Calculated properties

[RPBE//rev-vdW-DF2] cleavage of AlH3Cl* into AlH3* and Cl* on Al/Cu-terminated η2-CuAl(001) (setting with b shortest and a longest) (remark: an earlier saddle may be higher): intrinsic activation energy of the surface step, from the adsorbed reactant = 0.46 eV
[r2SCAN+rVV10//rev-vdW-DF2] CH3CH2I* dissociation to C2H5* + I* on F/Rh(111) with 9.9 F atoms/nm², surface cell area 1.01 nm² (remark: the same calculation in rev-vdW-DF2 missed its lab check on clean surfaces' barriers; the slab's lower magnetic state isn't used): intrinsic activation energy of the surface step, from the adsorbed reactant = 0.47 eV, activation barrier for the back reaction starting from separately adsorbed products = 1.13 eV, change in apparent activation energy relative to the clean surface, both measured from the gas phase = -0.24 eV
[optB88-vdW//rev-vdW-DF2] reaction Ru(C6H6)(tmm)* → Ru(CH2C(CH)CH2)(C6H6)* + H* on Ru(0001) precovered with 10.1 H per nm², 1.59 nm² cell, tmm: trimethylenemethane (remark: the same calculation in rev-vdW-DF2 missed its lab check on clean surfaces' barriers; the search may have missed a lower arrangement of the layer): intrinsic activation energy of the surface step, from the adsorbed reactant = 0.61 eV, change in apparent activation energy relative to the clean surface, both measured from the gas phase = 0.20 eV
[r2SCAN+rVV10//rev-vdW-DF2] MoO2I2* dissociation to MoOI2* + O* on Si/Mo(321) with 5.4 Si atoms/nm², surface cell area 1.11 nm² (remark: the same calculation in rev-vdW-DF2 missed its lab check on clean surfaces' barriers; it may split as it lands): intrinsic activation energy of the surface step, from the adsorbed reactant = 0.40 eV
[r2SCAN+rVV10//rev-vdW-DF2] CuI* dissociation step to Cu* + I* on θ-phase CuAl2(001), Al termination, 21.9 Cu per nm² precoverage, surface cell area 1.46 nm² (remark: the same calculation in rev-vdW-DF2 missed its lab check on clean surfaces' barriers; the surface itself rearranges; the layer rearranges into a lower form than its reference; an adsorbed state may be short-lived; it may split as it lands; the layer has a lower arrangement that the search missed; the barrier may be far too high, as the path may not begin at the reactant's lowest pose; counts from the reactant's rearranged layer; the top may be too high, as its layer is in a higher form than the reactant's; the layer is metastable; the top lies below the separated reactants or products): intrinsic activation energy of the surface step, from the adsorbed reactant = 0.28 eV
[optB88-vdW//rev-vdW-DF2] the reaction SiH3Br* → SiH3* + Br* on Si-terminated ZrSi2(021) (axes c < a < b) (remark: the same calculation in rev-vdW-DF2 missed its lab check): intrinsic activation energy of the surface step, from the adsorbed reactant = 0.17 eV, transition-state energy relative to the gas-phase reactant = -0.37 eV
[r2SCAN+rVV10//rev-vdW-DF2] the reaction HCN* → CN* + H* on Ir(111) precovered with 6.8 CN per nm², 1.03 nm² cell (remark: the same calculation in rev-vdW-DF2 missed its lab check on clean surfaces' barriers; the barrier may be too high, as the path starts above the reactants' lowest state; the layer rearranges into a higher form than its reference, and a lower one may exist; the search may have missed a lower arrangement of the layer): intrinsic activation energy of the surface step, from the adsorbed reactant = 2.05 eV, transition-state energy relative to the gas-phase reactant = 0.52 eV, change in apparent activation energy relative to the clean surface, both measured from the gas phase = 1.12 eV
[rev-vdW-DF2] the reaction CH2C(C)NH2* → CHC(C)NH2* + H* on Co/Si-terminated CoSi2(110) (remark: this method missed its lab check): intrinsic activation energy of the surface step, from the adsorbed reactant = 0.47 eV
[optB88-vdW//rev-vdW-DF2] Al(C2H5)3* → Al(C2H5)2* + C2H5* on D0₂₃ ZrAl3(110) (Al-terminated) (remark: the same calculation in rev-vdW-DF2 missed its lab check; it probably has a faster way to split; the saddle is mainly another motion than the bond's breaking; a reactant or product has no intact minimum; further bonds break past the saddle): intrinsic activation energy of the surface step, from the adsorbed reactant = 0.04 eV, transition-state energy relative to the gas-phase reactant = -1.30 eV
[RPBE//rev-vdW-DF2] the reaction HfI2* → HfI* + I* on Hf/N-terminated HfN(100) (remark: the saddle has no imaginary mode on a rigid slab): intrinsic activation energy of the surface step, from the adsorbed reactant = 0.77 eV
[rev-vdW-DF2] SiF2(CH3)2* dissociation to SiF(CH3)2* + F* at the (111) surface of platinum (remark: this method missed its lab check): intrinsic activation energy of the surface step, from the adsorbed reactant = 1.23 eV, transition-state energy relative to the gas-phase reactant = 0.83 eV
[RPBE//rev-vdW-DF2] SiH3CH3* → CH3* + SiH3* on silicon-terminated tetragonal MoSi2(112) with 19.4 preadsorbed Mo/nm², surface cell area 1.24 nm² (remark: an adsorbed state may be short-lived; it may split as it lands): intrinsic activation energy of the surface step, from the adsorbed reactant = 0.68 eV
[rev-vdW-DF2] the reaction CH3CH* → CH3C* + H* on Al-terminated Ni2Al3(10-11) (remark: this method missed its lab check): intrinsic activation energy of the surface step, from the adsorbed reactant = 1.36 eV
[optB88-vdW//rev-vdW-DF2] CH3CH(CH3)NCH2* → CH3CH(CH3)NCH* + H* on the Ni/Si-terminated NiSi(010) surface (lattice parameters b < a < c) (remark: the same calculation in rev-vdW-DF2 missed its lab check): intrinsic activation energy of the surface step, from the adsorbed reactant = 1.06 eV, transition-state energy relative to the gas-phase reactant = -1.47 eV
[RPBE//rev-vdW-DF2] elementary step (CH3)3CNH2* → (CH3)3CNH* + H* on the Al-terminated (110) surface of Al3Ta at a preadsorbed Al coverage of 17.2 nm⁻², surface cell area 1.4 nm²: intrinsic activation energy of the surface step, from the adsorbed reactant = 1.25 eV, activation barrier for the back reaction starting from separately adsorbed products = 1.32 eV, transition-state energy relative to the gas-phase reactant = 0.97 eV, change in apparent activation energy relative to the clean surface, both measured from the gas phase = 0.11 eV
[optB88-vdW//rev-vdW-DF2] elementary step AlH(CH3)2* ⟶ AlH(CH3)* + CH3* on RuAl(100) (Al termination) precovered with 11.2 CO/nm², surface cell area 1.07 nm² (remark: the same calculation in rev-vdW-DF2 missed its lab check on clean surfaces' barriers; an adsorbed state may be short-lived; the layer rearranges into a higher form than its reference, and a lower one may exist; the barrier may be too low, as DFT didn't follow the whole path): intrinsic activation energy of the surface step, from the adsorbed reactant = 2.11 eV
[r2SCAN+rVV10//rev-vdW-DF2] SiHCl3(ads) → SiHCl2(ads) + Cl(ads) on NbSi2(10-12) (Si termination, Nb precoverage 16.9 nm⁻²), surface cell area 1.53 nm² (remark: the same calculation in rev-vdW-DF2 missed its lab check on clean surfaces' barriers; the surface itself rearranges; the layer rearranges into a lower form than its reference; an adsorbed state may be short-lived; it may split as it lands; counts from the reactant's rearranged layer; the layer is metastable; the path may rise further; only an estimate, as no saddle converged; a reactant or product has no intact minimum): intrinsic activation energy of the surface step, from the adsorbed reactant = 0.23 eV